At the HSE06+D3 level, ordered GaSb0.75As0.25 (P-43m) shows a formation energy of -0.22 eV/atom. At the r2SCAN level, FeRe2O8 (C2/m) shows a formation energy of -1.71 eV/atom. At the r2SCAN level, RhTa5 (Cmmm) shows a formation energy of -0.23 eV/atom. According to r2SCAN, Sc2Sr2Ge2O (I4/mmm) has a formation energy of -1.59 eV/atom. At the r2SCAN+rVV10 level, Sc3SiN2 (P6_3/mmc) shows a formation energy of -1.70 eV/atom. At the r2SCAN level, YMgIr (Pnma) shows a formation energy of -0.72 eV/atom. At the r2SCAN+rVV10 level, Ga5Zn3Ba2 (P-4m2) shows a formation energy of -0.43 eV/atom. At the r2SCAN+rVV10 level, Mn5Ni8Sn3 (R-3m) shows a formation energy of -0.26 eV/atom. At the r2SCAN+rVV10 level, TlSb (P6_3mc) shows a formation energy of 0.15 eV/atom. According to r2SCAN, cubic perovskite PaKO3 has a formation energy of -3.38 eV/atom. According to r2SCAN+rVV10, RuCeAsN (P4/nmm) has a formation energy of -1.18 eV/atom. At the r2SCAN level, GaTiSi (Cmcm) shows a formation energy of -0.51 eV/atom.